Calculated properties

We ran DFT (PBEsol) on Cs2TiF6 in Fm-3m and found that its theoretical energy band gap is 5.20 eV.